DFT results

According to transition-state theory on RPBE//r2SCAN+rVV10, the etch step (*Si)2(*SiH)SiH + NH3(g) → (*Si)(*SiH)SiH(NH2) + *SiH (NH3 breaking the Si-Si back bond) on Si(100)-(2×1), with one H on each dimer atom (1.18 nm² cell) (remark: r2SCAN+rVV10 missed its lab check on barriers; a higher saddle may lie on the way) has a log10 of the pseudo-first-order rate constant in s⁻¹ per free site, from the gas at 1 Torr and 25 °C of -24.6, a log10 of the pseudo-first-order rate constant in s⁻¹ per free site, from the gas at 1 Torr and 250 °C of -13.1 and a log10 of the pseudo-first-order rate constant in s⁻¹ per free site, from the gas at 1 Torr and 600 °C of -6.8.